Hf2Ir6B in Fm-3m; LAK (remark: doubtful: it includes the strain energy of another functional's geometry); formation energy -1.0 eV per atom
hexagonal SrNi3Ge2 (10-10) in P63/mmc, #194, 3.5 Å film; DFT (r2SCAN); surface energy 1.6 J/m²
monoclinic Y2NiAl4Si2 in C2/m, #12, Co_Ni, 1 in 4; DFT (r2SCAN); substitution energy 0.0 eV
BaPt2Ga2, film, in (100) orientation,, about 9 Å thick; MS-B86bl; density of states within about 0.2 eV of the Fermi level 0.448 states/eV per atom
rhombohedral RuMn3S6 in R-3, #148; DFT (r2SCAN) (remark: not the ground state); density of states within about 0.4 eV of the Fermi level 0.426 states/eV per atom; spin polarisation near the Fermi level 86.77 %; largest spin moment on one atom 3.921 μB
TiNi5Cu2 in I4/mmm, (100) surface, 9.0 Å film; DFT (r2SCAN); work function 4.6 eV
tetragonal In8As7Sb in P-4m2, #115, Sb_As^× (site 3 of 3), 32-atom cell, from the pure elements; hybrid DFT (HSE06) (remark: doubtful: it includes the strain energy of another functional's geometry); formation energy 0.4 eV
tetragonal MgSc14Hf in P4/mmm, #123, v_Sc^× (site 3 of 5), 32-atom cell; DFT (r2SCAN); mean outward shift of the defect site's first shell of neighbours -0.008 Å; largest shift of a host atom 0.126 Å
Ti6CoS2 in P31m, neutral Ti vacancy (11-fold site), 27-atom cell, from the pure elements; SOGGA (remark: doubtful: it includes the strain energy of another functional's geometry); formation energy 2.3 eV
tetragonal PdIn4 (001) in P4/nbm, #125, 11.6 Å film; DFT (LDA); density of states within about 0.2 eV of the Fermi level 0.383 states/eV per atom
monoclinic Ga5N2As3 in C2, #5, v_As^× (site 1 of 2), 30-atom cell, from the pure elements; DFT (PBEsol); formation energy 3.0 eV
monoclinic GaTe, Hg_Ga (site 1 of 3), 16.7% Hg; HSE06+D3(BJ) (remark: doubtful: the moment doesn't fit the electron count, so bands are partly filled on this k-mesh); calculated widest gap near the Fermi level 0.824 eV; calculated gap between filled and empty levels 0.000 eV; net spin moment of the cell 0.720 μB; largest spin moment on one atom 0.185 μB [experiment: undoped GaTe (monoclinic, C2/m): band gap 1.8 eV (direct)]
orthorhombic Mg2Cd2ZnS5 in Imm2, #44, Cl_S (site 5 of 5), 1 in 15; hybrid DFT (HSE06) (remark: doubtful: it includes the strain energy of another functional's geometry); substitution energy 1.4 eV
monoclinic Mo5Ag (100) in P2/m, #10, 5.3 Å film; HISS (remark: doubtful: it includes the strain energy of another functional's geometry); surface energy 2.9 J/m²
Mg3Ga, film, in (111) orientation,, about 12 Å thick, with In for the outermost Ga; HISS; work function 3.8 eV
rhombohedral InGaAl2O6 in R-3, #148, Ti_In, 1 in 4; MACE-MPA-0 (machine-learned potential); substitution energy -4.0 eV
tetragonal Cs2AsF5 (100) in I4mm, #107, 16.5 Å film; DFT (r2SCAN); ionization potential 6.4 eV
rhombohedral RbPt2Se3 in R-3m, #166, Br_Se, 1 in 12; DFT (PBEsol); substitution energy 0.7 eV
trigonal Sc2HfN3 in P-3m1, #164, P_N (next to 3 Hf and 3 Sc), 1 in 12; hybrid DFT (HSE06); substitution energy 3.5 eV
monoclinic ScNb2O6 in P21/c, #14; SevenNet-l3i5 (machine-learned potential) (remark: without LO-TO splitting); highest zone-center phonon frequency 662 cm⁻¹
Zr2Nb, film, in (100) orientation,, about 8 Å thick, with V for the outermost Nb; hybrid DFT (HSE06); density of states within about 0.2 eV of the Fermi level 0.966 states/eV per atom
Ga5Al3Sb8 in Cmm2; HSE03; calculated widest gap near the Fermi level 0.906 eV; calculated gap between filled and empty levels 0.906 eV
Zr3NbC4 in Cmmm, neutral H interstitial, 32-atom cell; DFT (LDA); density of states within about 0.4 eV of the Fermi level 0.263 states/eV per atom
VW2Cr3 in P4/mmm, (110) surface, 8.4 Å film; PBEsol+DMFT; largest lasting moment of a d shell in the paramagnet 0.460 μB; largest instantaneous moment of a d shell 2.111 μB; mass enhancement of the quasiparticles 1.291